1. amorphous Al2O3 with 7.2 OH per nm², surface O atom (bonded to 2 Al; accepting an H bond from N; 2.4 Å below the adsorbate-free surface's top heavy atom) beside reacted W(NtBu)2(NMe2)2 (turned into C12H31N4W (with H from the slab, on O)), coverage 0.45 per nm²: r2SCAN+rVV10 (remark: one small patch, and a learned potential made the glass; the surface is metastable, as it has a lower form; other products may be lower) smallest bond length d(O–Al) 1.74 angstrom, longest O-Al bond distance 1.79 angstrom, H···A distance as acceptor A in N–H···A 1.81 angstrom